{"compound": "ZrF4 adsorbed on the hydroxylated α-Al2O3 (0001) surface (15.3 bridging OH nm⁻²)", "system": "not dissociated, surface concentration 0.73E14 cm-2", "method": "r²SCAN+rVV10", "remark": "not checked against measurements", "adsorption energy, defined as E(adsorbate/surface) − E(surface) − E(free adsorbate) [eV]": -2.40}
{"compound": "C2H6 adsorbed on the Al-terminated RuAl(100) surface", "method": "detailed balance with unit sticking on optB88-vdW//rev-vdW-DF2", "remark": "the same calculation in rev-vdW-DF2 missed its lab check on binding energies", "log10 k_des (s⁻¹) at 200 °C": 11.4, "log10 k_des (s⁻¹) at 300 °C": 11.7, "log10 k_des (s⁻¹) at 400 °C": 11.8}